DFT results

According to transition-state theory on RPBE with r2SCAN+rVV10's prefactor, one Co adatom at the triangular-microfaceted B step of the Ag(111) surface (remark: the same calculation in r2SCAN+rVV10 missed its lab check on barriers) has a hopping rate per path along the step edge, at its foot, at 25 °C of 5.1e+07 s⁻¹, a hopping rate per path along the step edge, at its foot, at 100 °C of 4.4e+08 s⁻¹, a hopping rate per path along the step edge, at its foot, at 250 °C of 5.1e+09 s⁻¹ and a hopping rate per path along the step edge, at its foot, at 400 °C of 2e+10 s⁻¹.

At the transition-state theory on RPBE with PBEsol's prefactor level, the Ni monomer at an A step (square microfacet) on Pt(111) (remark: the same calculation in r2SCAN+rVV10 missed its lab check on barriers) shows a hopping rate per path along the step edge, at its foot, at 25 °C of 44 s⁻¹, a hopping rate per path along the step edge, at its foot, at 100 °C of 7900 s⁻¹, a hopping rate per path along the step edge, at its foot, at 250 °C of 2.9e+06 s⁻¹ and a hopping rate per path along the step edge, at its foot, at 400 °C of 7.8e+07 s⁻¹.

At the transition-state theory on PBEsol with r2SCAN+rVV10's prefactor level, a single Nb adatom at a B step (with a triangular microfacet) of Cu(111) (remark: the same calculation in r2SCAN+rVV10 missed its lab check on barriers; the adatom is metastable, as it's lower once it enters or rearranges the surface; functionals disagree on its spin) shows a hopping rate per path along the step edge, at its foot, at 25 °C of 6.1e+07 s⁻¹, a hopping rate per path along the step edge, at its foot, at 100 °C of 4.9e+08 s⁻¹, a hopping rate per path along the step edge, at its foot, at 250 °C of 5.3e+09 s⁻¹ and a hopping rate per path along the step edge, at its foot, at 400 °C of 2e+10 s⁻¹.

At the transition-state theory on RPBE with r2SCAN+rVV10's prefactor level, the Mn monomer at an A step (square microfacet) on Al(111) (remark: the same calculation in r2SCAN+rVV10 missed its lab check on barriers; the adatom is metastable, as it's lower once it enters or rearranges the surface) shows a hopping rate per path along the step edge, at its foot, at 25 °C of 300000 s⁻¹, a hopping rate per path along the step edge, at its foot, at 100 °C of 8.1e+06 s⁻¹, a hopping rate per path along the step edge, at its foot, at 250 °C of 3.4e+08 s⁻¹ and a hopping rate per path along the step edge, at its foot, at 400 °C of 2.7e+09 s⁻¹.

According to transition-state theory on RPBE with PBEsol's prefactor, a single Nb adatom at a densely packed step edge of Rh(100) (remark: the same calculation in r2SCAN+rVV10 missed its lab check on barriers) has a hopping rate per path along the step edge, at its foot, at 25 °C of 0.27 s⁻¹, a hopping rate per path along the step edge, at its foot, at 100 °C of 130 s⁻¹, a hopping rate per path along the step edge, at its foot, at 250 °C of 140000 s⁻¹ and a hopping rate per path along the step edge, at its foot, at 400 °C of 6.7e+06 s⁻¹.